Calculated properties

According to r²SCAN, Ca3SbO (Pm-3m) has a density of 3.92 g/cm³, an energy relative to competing phases of 145 meV/atom, a cohesive energy (E<sub>coh</sub>) of 4.13 eV atom⁻¹ and a Fermi-level density of states of 0.51 per eV per atom.
According to r²SCAN, cubic Ni<sub>13</sub>Ir<sub>8</sub>Al<sub>2</sub>B<sub>6</sub> (nickel iridium aluminum boride) (#225) (remark: the magnetic order is undecided) has a magnetic moment per atom of 0.0 μB per atom.
According to HSE, alpha-Bi<sub>2</sub>O<sub>2</sub>(SeO<sub>3</sub>) has a computed band gap E<sub>g</sub> of 4.1 eV.
According to r2SCAN+rVV10, the (012) orthorhombic C<sub>4</sub>N<sub>4</sub>S<sub>3</sub> surface (#60) has a γ<sub>surf</sub> of 0.2 J/m².
According to r²SCAN, tetragonal K<sub>7</sub>CuTa<sub>8</sub>O<sub>24</sub> (potassium copper tantalum oxide) (#99) has a density of 7.09 g/cm³, an energy relative to competing phases of 38 meV/atom and a cohesive energy (E<sub>coh</sub>) of 6.36 eV atom⁻¹.
At the r²SCAN level, YSc2Cu6Al3 (C2/m) shows a rigidity modulus of 59 GPa and a modulus of elasticity of 151 GPa.
According to r2SCAN+rVV10, monoclinic In<sub>2</sub>Te<sub>2</sub>Se (#9) has a magnetic moment per atom of 0.0 μB per atom.
According to r2SCAN+rVV10, the (100) facet of monoclinic Cs<sub>2</sub>AuH<sub>2</sub> (cesium gold hydride) (#11) has a γ<sub>surf</sub> of 0.2 J/m².
According to r²SCAN, kotulskite (PdTe) (P63/mmc) (remark: another defect is cheaper) has a minimum swap energy ΔE<sub>swap</sub> over pairs of unlike atoms of 2.77 eV.
At the vdW-DF-cx level, monoclinic CsAlSi<sub>3</sub>P<sub>4</sub> (#11) shows a cell volume per atom of 26 Å³/atom.
According to r²SCAN, Ni2BiTe (P4mm) has a magnetic moment per atom of 0.0 μB per atom.
At the HSE06+D3 level, triclinic AgRe<sub>8</sub>Te<sub>8</sub>Se<sub>8</sub>Cl<sub>31</sub> (#1) shows a cell volume per atom of 26 Å³/atom.